Calculated properties

An O atom (of a hydroxyl; neighbours Ga at 1.98 Å (which has 4 O), In at 2.17 Å (6 O); H at 0.978 Å; 0.98 Å from the defect) at interstitial H (charge -1; as a hydroxyl; nearest metals Ga at 2.4 Å, In at 2.5 Å, In at 2.8 Å, In at 3.0 Å and In at 3.6 Å) in amorphous In-Ga-Zn-O (In:Ga:Zn = 3:2:1) was studied in r²SCAN (remark: not checked against measurements; a learned potential made the glass; it may ionize in a larger cell; metals trap two of the electrons, and in HSE06 such forms are almost never as stable as charge +1; without the cell's charged background, about 0.2 eV higher per unit of positive charge; with the core hole its sign may differ), where its O 1s binding energy shift in the initial-state approximation, relative to the O mean in the pristine film equals 1.39 eV and its O 1s binding energy shift in the initial-state approximation, relative to the same atom without the defect equals 1.37 eV.
Within r²SCAN, an O atom (bonded to 2 In, 1 Ga and 1 Zn; 3.33 Å from the defect) at interstitial H (charge +1; as a hydroxyl; nearest metals Zn at 2.4 Å, Zn at 2.4 Å, In at 2.5 Å, In at 2.6 Å and In at 2.7 Å) in amorphous In-Ga-Zn oxide (In:Ga:Zn = 2:1:3) (remark: not checked against measurements; a learned potential made the glass; without the cell's charged background, about 0.2 eV higher per unit of positive charge; with the core hole its sign may differ) is found to have an O 1s binding energy shift in the initial-state approximation, relative to the O mean in the pristine film of -0.04 eV and an O 1s binding energy shift in the initial-state approximation, relative to the same atom without the defect of 0.09 eV.